Calculated properties

delafossite CuAlO2 (R-3m), (01-12) surface by r2SCAN+rVV10 → electron affinity at the semilocal level 2.80 eV, semilocal IP 5.05 eV
Ba₂NiSn₆ (P3̄m1) by r²SCAN → shear modulus μ 19 GPa, Young's modulus E 47 GPa
LaZn₃Si (I4mm) by r²SCAN → average formation energy E_f for a vacancy set 1.59 eV
karrooite (magnesium dititanate) (Cmcm) by a fit to the RPA's screening (on r2SCAN's bands) → reciprocal screening length 1.37 Å⁻¹
BaBiHf₇O₁₆ (P1) by r2SCAN0 → largest atom-resolved magnetic moment 0.13 Bohr magnetons, magnetization 0.04 T
CaLaPt (Pnma), neutral La vacancy by r²SCAN → change in total supercell magnetisation on introducing a vacancy 0.00 Bohr magnetons
double perovskite barium nickel tungstate by r2SCAN+rVV10 → mass per unit volume 7.84 g/cm3, energy relative to competing phases -40 meV/atom, atomization energy per atom 6.18 eV/atom
SrMn₄O₈ (I4/m) by r²SCAN → largest atom-resolved magnetic moment 2.91 Bohr magnetons, magnetization 0.00 T, magnitude of the spin polarisation of the Fermi-level density of states 0.00 %, E(lowest non-FM order) − E(FM) -12 meV per magnetic atom
MgIrGe (Pnma) by r²SCAN → E_form -0.5 eV/atom
V (vanadium) (Pm3̄n), (100) facet by r²SCAN → r2SCAN molecular adsorption energy of H₂O -1.02 eV
K₂Hg₂NiBr₈ (C2/m) by r2SCAN+rVV10 → cell volume per atom 29 A^3/atom
Sr₃ZnNb₂O₉ (strontium zinc niobate) (P3̄m1) by r²SCAN → cell volume per atom 13 A^3/atom
titanium aluminum carbide 312 MAX phase by r²SCAN → elongation ratio of the Wulff shape 1.06, flatness of the equilibrium crystal shape 1, Wulff area ratio A_{hkl}/A_total for the dominant form 41 %, mean surface energy of the equilibrium morphology 2.256 J/m², formation energy of a 5-nanometer particle -0.648 eV/atom, equilibrium crystal shape (ECS) sphericity Ψ 0.91
Zr₆Cu₁₆Al₇ (Fm3̄m) by r²SCAN → spin polarization P of the electric current (P < 0 for minority spin) 0.00 %, smallest principal plasma frequency 2.07 eV, ωp (maximum over directions) 2.07 eV, ρλ product 30.6 10⁻¹⁶ Ω m², best-axis resistivity scaling figure of merit ρ0 × λ 30.6 10⁻¹⁶ Ω m², resistivity scaling figure of merit ρ0 × λ (worst axis) 30.6 10⁻¹⁶ Ω m²
SrO₂ (strontium peroxide) (I4/mmm) by r²SCAN → K0 87 GPa
Ag₂CdGeTe₄ (I4̄), neutral v_Ag by r²SCAN → change in total supercell magnetisation on introducing a vacancy 0.00 Bohr magnetons